{"formula": "a-InGaZnO4 obtained at a quenching rate of 270 K ps⁻¹", "case": "96 O atoms, defect-free, quenched sample 2", "xc": "r2SCAN with semicore states", "remark": "such values missed their lab check; a learned potential made the glass", "¹⁷O C_Q magnitude averaged over all sites [MHz]": 4.04, "average magnitude of C_Q(¹⁷O) for the 57 O atoms bonded to 3 metals [MHz]": 4.77, "average magnitude of C_Q(¹⁷O) for the 39 O atoms bonded to 4 metals [MHz]": 2.97}